First-principles data

We ran r2SCAN on HSE06 geometries on the Ta_Zr–Cl_O center in baddeleyite (ZrO2) (charge -1, spin 1/2, on the O site with 3 Zr at a mean 2.09 Å, about C1 symmetry, nucleus: Cl with 1 Ta at 2.39 Å, 2 Zr at 2.45 to 2.60 Å and 3 O at 2.62 to 2.73 Å, part of the defect, 2.39 Å from the atom with the most spin) (remark: this charge is never the stable one; the sign means little, as η is near 1) and found that its ³⁵Cl quadrupole coupling constant is 11.8 MHz.